Calculated properties

compound, system, method, remark, gallium-71 quadrupolar coupling C_Q [MHz]
amorphous Ga-Zn oxide (Ga:Zn = 1:2), "Ga atom (bonded to 4 O; 3.89 Å from the defect) at an O vacancy (charge +2; the missing O was bonded to 1 Ga and 3 Zn; nearest metals Zn at 2.3 Å, Zn at 2.8 Å, Zn at 3.3 Å, Zn at 3.3 Å and Zn at 3.6 Å)", HSE06 on r²SCAN geometries, such values missed their lab check; a learned potential made the glass; includes a lasting rearrangement of the glass, 18.6